Simulation summary

TiNb2Ge6 (No. 21); r²SCAN; lattice constant a 4.952 Å; lattice constant b 8.602 Å; lattice constant c 6.771 Å
Re3MoO12 (No. 47), niobium at the rhenium position (site 1 of 2), site fraction 1/6; r²SCAN; lattice constant a 3.835 Å; lattice constant b 5.337 Å; lattice constant c 10.68 Å; mean distance from the doped site to its 6 nearest neighbours 1.960 Å; change in volume per atom 1.785 %
ZrMnPt2 (I4/mmm), Ag substituting for Pt, 1 in 16; r²SCAN; lattice constant a 4.120 Å; lattice constant c 7.795 Å; mean distance from the doped site to its 12 nearest neighbours 2.883 Å; change in volume per atom 0.489 %
wurtzite InAs (P63mc), Pd substituting for In, 12.5% Pd; r²SCAN; lattice constant a 4.267 Å; lattice constant c 7.027 Å; mean distance from the doped site to its 4 nearest neighbours 2.452 Å; change in volume per atom -2.917 %
NbMo3Se6Te2 (No. 1), antimony at the selenium position (site 1 of 6), site fraction 1/12; r²SCAN+D3(BJ); lattice constant a 3.396 Å; lattice constant b 5.911 Å; lattice constant c 13.71 Å; mean distance from the doped site to its 3 nearest neighbours 2.740 Å; change in volume per atom 0.150 %
Ag2ZnSnS4 (I-42m), Pt substituting for Ag, 1 in 8; r²SCAN; lattice constant a 5.480 Å; lattice constant c 12.08 Å; mean distance from the doped site to its 4 nearest neighbours 2.372 Å; change in volume per atom -1.102 %
montroydite (HgO), selenium at the oxygen position, site fraction 1/16; r²SCAN+D3(BJ); lattice constant a 6.710 Å; lattice constant b 5.605 Å; lattice constant c 3.629 Å; mean distance from the doped site to its 2 nearest neighbours 2.410 Å; change in volume per atom 4.994 %
TaWMo5 (No. 107); r²SCAN; lattice constant a 3.170 Å; lattice constant c 22.25 Å
layered LiCrO2 (No. 166), fluorine at the oxygen position, site fraction 1/14; r²SCAN (remark: not the ground state); lattice constant a 2.941 Å; lattice constant c 14.32 Å; mean distance from the doped site to its 6 nearest neighbours 2.154 Å; change in volume per atom 1.746 %
NiCu3 (No. 221); r²SCAN; lattice constant a 3.548 Å; density 9.269 g/cm³; mean distance to the nearest neighbour 2.509 Å; mean distance from Ni to its 12 nearest neighbours 2.509 Å
K2PdF4 (No. 123), oxygen at the fluorine position, site fraction 1/16; HSE06; lattice constant a 6.191 Å; lattice constant c 3.509 Å; mean distance from the doped site to its nearest neighbour 1.826 Å; change in volume per atom 0.612 %
Zr4PtGa (No. 97), tantalum at the zirconium position, site fraction 1/16; r²SCAN; lattice constant a 6.677 Å; lattice constant c 5.397 Å; mean distance from the doped site to its 15 nearest neighbours 3.220 Å; change in volume per atom -1.114 %
Pt9Zn2Sn (No. 123), silver at the platinum position (site 2 of 4), site fraction 1/18; r²SCAN; lattice constant a 3.952 Å; lattice constant c 11.81 Å; mean distance from the doped site to its 12 nearest neighbours 2.785 Å; change in volume per atom 0.538 %
hexagonal WC (No. 187), chromium at the tungsten position, site fraction 1/18; r²SCAN; lattice constant a 2.904 Å; lattice constant c 2.825 Å; mean distance from the doped site to its 6 nearest neighbours 2.163 Å; change in volume per atom -0.973 %
GeS2 (No. 122); r²SCAN; lattice constant a 5.661 Å; lattice constant c 9.032 Å; vs experimental value: a = 5.48, c = 9.14 Å (II)
La2NbO5 (No. 87); PBEsol; lattice constant a 8.919 Å; lattice constant c 6.119 Å
Ta2NbIr (No. 131); r²SCAN; lattice constant a 5.160 Å; lattice constant c 5.109 Å
TiRuNiAl (Pmmm), Ir substituting for Ru, 1 in 8; r²SCAN; lattice constant a 3.073 Å; lattice constant b 4.109 Å; lattice constant c 4.204 Å; mean distance from the doped site to its 14 nearest neighbours 2.764 Å; change in volume per atom 0.286 %
Cu3Nb2O8 (No. 2), beryllium at the copper position (site 1 of 2), site fraction 1/6; r²SCAN (remark: not the ground state); lattice constant a 5.145 Å; lattice constant b 5.420 Å; lattice constant c 5.991 Å; mean distance from the doped site to its 4 nearest neighbours 1.744 Å; change in volume per atom -2.485 %
InGa3AsSb3 (Pm), P substituting for Sb (site 2 of 3), 1 in 12; r²SCAN; lattice constant a 7.062 Å; lattice constant b 4.286 Å; lattice constant c 7.446 Å; mean distance from the doped site to its 4 nearest neighbours 2.461 Å; change in volume per atom -2.199 %
CsCo2Se2 (No. 139), tellurium at the selenium position, site fraction 1/10; PBEsol; lattice constant a 3.856 Å; lattice constant c 14.34 Å; mean distance from the doped site to its 4 nearest neighbours 2.467 Å; change in volume per atom 1.915 %
AlB2-type NbB2 (P6/mmm), Mg substituting for Nb, 1 in 8; PBEsol; lattice constant a 3.085 Å; lattice constant c 3.304 Å; mean distance from the doped site to its 12 nearest neighbours 2.420 Å; change in volume per atom -0.165 %
Ga2AlSb3 (No. 36); r²SCAN; lattice constant a 13.01 Å; lattice constant b 7.496 Å; lattice constant c 7.143 Å
LiBaBO3 (No. 14), sodium at the lithium position, site fraction 1/4; HSE06; lattice constant a 6.624 Å; lattice constant b 7.143 Å; lattice constant c 7.681 Å; mean distance from the doped site to its 5 nearest neighbours 2.252 Å; change in volume per atom 3.695 %
MgSn4Te5 (No. 12), lead at the tin position (site 2 of 2), site fraction 1/12; PBEsol; lattice constant a 7.629 Å; lattice constant b 4.419 Å; lattice constant c 18.16 Å; mean distance from the doped site to its 6 nearest neighbours 3.199 Å; change in volume per atom 0.580 %
LaZnAl (P4/nmm); r²SCAN; lattice constant a 4.351 Å; lattice constant c 7.461 Å
FeBiO4 (No. 65); r²SCAN; lattice constant a 6.630 Å; lattice constant b 6.787 Å; lattice constant c 3.228 Å; density 7.520 g/cm³; mean distance to the nearest neighbour 2.030 Å; mean distance from Bi to its 6 nearest neighbours 2.110 Å
Ba2AgO3 (No. 71), lead at the silver position, Pb doping level: 20%; r²SCAN; lattice constant a 3.775 Å; lattice constant b 4.350 Å; lattice constant c 13.55 Å; mean distance from the doped site to its 4 nearest neighbours 2.292 Å; change in volume per atom 2.010 %
Hf2S (No. 194), iodine at the sulfur position, site fraction 1/8; r²SCAN; lattice constant a 3.388 Å; lattice constant c 11.93 Å; mean distance from the doped site to its 6 nearest neighbours 2.811 Å; change in volume per atom 2.594 %
chalcopyrite AgAlS2 (No. 122), oxygen at the sulfur position, site fraction 1/16; HSE06; lattice constant a 5.744 Å; lattice constant c 10.23 Å; mean distance from the doped site to its 4 nearest neighbours 2.503 Å; change in volume per atom -1.177 %
Ta2Pd3 (No. 139), vanadium at the tantalum position, site fraction 1/10; r²SCAN; lattice constant a 2.806 Å; lattice constant c 19.93 Å; mean distance from the doped site to its 12 nearest neighbours 2.766 Å; change in volume per atom -1.088 %
Rb2CaThSe4 (No. 10), gadolinium at the thorium position, site fraction 1/4; PBEsol; lattice constant a 7.392 Å; lattice constant b 4.300 Å; lattice constant c 8.243 Å; mean distance from the doped site to its 6 nearest neighbours 2.893 Å; change in volume per atom -0.755 %